Calculated properties

With r2SCAN+rVV10//rev-vdW-DF2, we obtain for Ru(10-15) with adsorbed cyclo-CH(CH2CH3)CH2CH2CH2CH2 (remark: the same calculation in rev-vdW-DF2 missed its lab check on binding energies) a G_ads (harmonic), 10 Pa, 200 °C of -0.14 eV, a G_ads (harmonic), 10 Pa, 300 °C of 0.13 eV and a G_ads (harmonic), 10 Pa, 400 °C of 0.39 eV.
With r2SCAN+rVV10 on r2SCAN geometries, we obtain for (111) cleavage with N occupying interstitial sites on the fracture plane in Rh in Fm-3m (4.0 N atoms/nm² (1 per 4 primitive surface cells), charge-neutral supercell, cleaved between atomic layers 2.19 Å apart) (remark: not checked against measurements) a rigid ΔW_sep per N atom (doped minus pure crystal) of -1.81 eV, a peak cohesive stress in unrelaxed cleavage, approximated by the stress at r2SCAN's peak-stress opening of 31.1 GPa and a relative change in cohesive strength vs. the pure crystal (estimated at the r2SCAN peak-stress separation) of -16.0 %.
With HISS, we obtain for oxygen vacancy (V_O) close to the interface between amorphous HfO2 and amorphous InGa3Zn2O8 (a-InGa3Zn2O8 side, 6.3 Å from interface 2, local coordination 3 Ga + 1 Zn, Fermi level at the valence band maximum of a-InGa3Zn2O8, O2 molecule reference) (remark: one site in one model; not checked against measurements) a formation energy, charge state +1 of 1.79 eV and a formation energy, charge state 0 of 4.20 eV.
Calculations on the reaction SiH2Cl2(g) → SiH2Cl* + Cl* (dissociative adsorption; SiH2Cl goes to the Si rest atom and Cl to the Si adatom) at an adatom and the nearest rest atom (bare Si and bare Si) on adatom-reconstructed clean Si(111)-2×2 (in-plane supercell area 1.54 nm²) with transition-state theory on r2SCAN+rVV10 (remark: this method missed its lab check on barriers) yield a log10(k/s⁻¹) from the adsorbed state at 800 °C of 10.3 and a log10(k/s⁻¹) from the adsorbed state at 1000 °C of 10.5.
Calculations on the reaction [C5H7O2]* + Zr(NMe2)4 → NMe2* + [C5H7O2]Zr(NMe2)3* (Zr(NMe2)4 = tetrakis(dimethylamido)zirconium) at a full inhibitor layer of acetylacetone (enol) (bound by Hacac → C5H7O2* + ½ H2; 2.7 per nm²) on W (110), bare (in-plane cell area 1.48 nm²) with r2SCAN+rVV10 (remark: not checked against measurements) yield an adsorbed-product state energy with respect to the isolated reactants of 0.64 eV.
Calculations on a substitutional nitrogen impurity (N_O) in amorphous In-Ga-Zn-O of composition In:Ga:Zn = 2:2:1 (In–O bond distances of 2.04, 2.06 and 2.07 Å at this oxygen site before the defect is introduced) with DD-PBE0 (remark: a learned potential made the glass; not checked against measurements, and a related check on crystals missed; a single hole may be bound too weakly; one site in one model) yield a correlation energy U of -0.05 eV.
With ωB97M-V//ωB97X-D3(BJ), we obtain for the gas-phase dissociation InOCl⁻ → InO⁻ + Cl (remark: not checked against measurements) an energy change on dissociation at 0 K of 3.12 eV.
With r2SCAN-D4//ωB97X-D3(BJ), we obtain for dissociative electron ionisation of isolated ScH2(NH2) to ScH(NH2)⁺ + H + 2e⁻ (cation rearranged) (remark: not checked against measurements; a ground state's spin is unsure) a 0 K thermochemical threshold energy of 9.40 eV.
Calculations on the H_{i} defect in rutile (TiO2) (charge state +1, Cs symmetry) with r²SCAN (remark: the perfect host has unstable modes in r2SCAN) yield a bond length r(H–O) in the defect centre of 0.977 Å, a H···O distance from the defect H atom to the nearest acceptor it points toward of 2.097 Å and a total spin magnetic moment of 0 Bohr magnetons.
Calculations on AlCpI2 adsorbed on Al-terminated θ-CuAl2(001) with RPBE//rev-vdW-DF2 (remark: the same calculation in rev-vdW-DF2 missed its lab check; an adsorbate has partly split) yield a ΔE_ads (negative for stable adsorption) of -1.04 eV and a formation energy taking Al(s), CH4(g), HI(g) and H2(g) as the reference states of 3.58 eV.
With B3LYP-D4/C-PCM with 12 explicit outer waters, we obtain for the aqueous species Ru(HO2)(H2O)5³⁺ (octahedral, triplet, ligand bound by 1 O, protonated at O; ligand, in any protonation state: peroxide) (remark: a ligand is largely a radical, so the oxidation state is only formal) a mean ruthenium–ligand oxygen bond length of 1.909 Å, an average Ru–OH₂ bond length of 2.038 Å, a no. of H-bonds donated to outer H₂O of 11 and a number of H-bonds accepted by the solute from the outer waters of 1.
Calculations on a stack of α-In2Se3-type In2S3 (fourfold side down), α-In2Se3-type In2S3 (fourfold side up) and α-In2Se3-type In2S3 (fourfold side down) (bottom to top) in AbBcA BcAaB AbBcA stacking (stacking sequence read from the bottom up, capital letters denote anions) with optB86b-vdW (remark: not checked against measurements) yield a lattice constant (fixed at the monolayer value) of 3.882 Å, an interlayer binding energy per interface of 19.47 meV/Å^2, an electrostatic potential step Δφ across the slab (vacuum above minus below) of -1449.9 mV and a 2D electric polarization along the upward surface normal of -12.838 pC/m.